First-principles data

## In3Al4P3As4 (space group No. 160), germanium replacing phosphorus (GeP) (site 3 of 3), 1 in every 12 substituted
GGA-PBEsol results
remark: doubtful
energy of substitution: 1.52 eV

## CuPt-ordered AlGaAs2, (11-20) facet, 10.0 Å thick film
r2SCAN meta-GGA results
calculated band gap: 1.06 eV

## NaZnSb (space group No. 129), (100) facet, 8.8 Å thick film
r2SCAN meta-GGA results
electron affinity (EA): 3.10 eV

## ZrTiO4 (space group No. 47)
r2SCAN meta-GGA results
volume: 11.7 Å3/atom

## YAlN2 (space group No. 156), (11-20) facet, 5.2 Å thick film
GGA-PBE results
electron affinity (EA): 2.27 eV

## ScHfSi (space group No. 194), (11-20) facet, 4.7 Å thick film
PET-OMAD-S (machine-learned potential) results
surface energy: 1.25 J m-2

## GaAl3N4 (space group No. 21), neutral missing gallium atom (VGa), in-plane biaxial strain of -2.4%, (110) orientation (pseudocubic {100}), 32-atom simulation cell, elemental phases as reference
GGA-PBEsol results
energy of formation: 7.61 eV

## tetragonal MoO2
revPBE results
remark: doubtful
N(E) within ~0.2 eV of E_F: 0.267 states/eV per atom
spin polarisation in the vicinity of the Fermi level: 85.03 %

## AlGaP2 (space group No. 156)
GGA-PBE results
lattice parameter along the a axis: 3.884 Å
c-axis length: 12.77 Å
density ρ: 3.158 g/cm^3
mean nearest-neighbor separation: 2.381 Å
minimum atomic pair distance r_min: 2.379 Å

## Sr2MgB2S6 (space group No. 12), (100) facet, 14.5 Å thick film
GGA-PBEsol results
electron affinity (EA): 2.99 eV

## CuAl, thin (110)-oriented layer, thickness ~10 Å, Sn replacing the outermost Al atoms
GGA-PBE results
electron work function: 3.95 eV

## ThPt2Si2 (space group P4/nmm), (100) surface, 6.4 Å film
DFT-LDA results
calculated band gap: 0.00 eV